First-principles data

With GGA-PBE, we obtain for a neutral Sn vacancy defect (next to 1 Ge and 3 Si) in trigonal Sn$_2$GeSi [P3m1] (simulation box of 32 atoms) a density of states within about 0.4 eV of the Fermi level of 0.263 states/eV per atom.
With GGA-PBEsol, we obtain for monoclinic LaYSc$_2$O$_6$ [Cm] (remark: doubtful: it includes the strain energy of another functional's geometry) a formation energy of -3.54 eV per atom.